Simulation summary

Compound	System	Functional	Remark	Common logarithm of an upper bound on the high-pressure-limit rate constant in s⁻¹ at 200 °C	Common logarithm of an upper bound on the high-pressure-limit rate constant in s⁻¹ at 300 °C	Common logarithm of an upper bound on the high-pressure-limit rate constant in s⁻¹ at 400 °C
gas-phase reaction BFCl2 → BCl2 + F	-	a collision-limit estimate on ωB97M(2)//PBE0-D3(BJ)	not checked against measurements	-58.6	-45.4	-36.1
gas-phase reaction PtF3 → PtF2 + F	-	a collision-limit estimate on r2SCAN-D4//PBE0-D3(BJ)	not checked against measurements; spin-orbit coupling is treated only roughly	-10.7	-6.1	-2.9
gas-phase reaction ZrCp2Br2 → ZrCp2Br + Br	-	a collision-limit estimate on CCSD(T)//PBE0-D3(BJ)	not checked against measurements	-22.8	-15.8	-11.0
gas-phase reaction NbCl5(OMe2) → NbCl5 + Me2O	-	a collision-limit estimate on r2SCAN-D4//PBE0-D3(BJ)	not checked against measurements	10.4	11.7	12.5
gas-phase reaction BCl(OH)2 → B(OH)2 + Cl	-	a collision-limit estimate on ωB97M-V//PBE0-D3(BJ)	not checked against measurements	-39.9	-30.0	-23.0
gas-phase reaction MgCl(NH2) → MgCl + NH2	-	a collision-limit estimate on ωB97M-V//PBE0-D3(BJ)	not checked against measurements	-21.8	-15.0	-10.3
gas-phase reaction GaH(NMe2)2 → Ga(NMe2)2 + H	-	a collision-limit estimate on ωB97M(2)//PBE0-D3(BJ)	not checked against measurements	-21.4	-14.7	-10.1
gas-phase reaction InCl3(PMe3) → InCl3 + PMe3	-	a collision-limit estimate on PBE0-D3(BJ)	not checked against measurements	1.2	4.1	6.2
gas-phase reaction TeMe(iPr) → TeMe + iPr	-	a collision-limit estimate on CCSD(T)//PBE0-D3(BJ)	not checked against measurements; spin-orbit coupling is treated only roughly	-4.3	-0.3	2.5
the gas-phase reaction HfCl3(NHtBu) → HfCl3 + NHtBu	-	a collision-limit estimate on PBE0-D3(BJ)	not checked against measurements	-26.8	-18.7	-13.0
gas-phase reaction Ir(EtCp)(CO)2 → Ir(EtCp)(CO) + CO	-	a collision-limit estimate on r2SCAN-D4//PBE0-D3(BJ)	not checked against measurements; a ground state's spin is unsure	-14.1	-8.4	-4.4
gas-phase reaction GeF2(OH)2 → GeF2(OH) + OH	-	a collision-limit estimate on PBE0-D3(BJ)	not checked against measurements	-27.7	-19.7	-14.0
gas-phase reaction W(CF3)Cl5 → WCl5 + CF3	-	a collision-limit estimate on r2SCAN-D4//PBE0-D3(BJ)	not checked against measurements; spin-orbit coupling is treated only roughly	8.7	10.5	11.8
gas-phase reaction SnH2Me2 → SnH2Me + Me	-	a collision-limit estimate on PBE0-D3(BJ)	not checked against measurements	-12.7	-7.3	-3.5
gas-phase reaction Ru(hfac)2 → Ru(hfac) + hfac	hfac: hexafluoroacetylacetonato	a collision-limit estimate on r2SCAN-D4//PBE0-D3(BJ)	not checked against measurements; a ground state's spin is unsure	-29.6	-20.6	-14.3
gas-phase reaction [GaCl2Br]2 → 2 GaCl2Br	-	a collision-limit estimate on ωB97M(2)//PBE0-D3(BJ)	not checked against measurements	8.7	10.5	11.8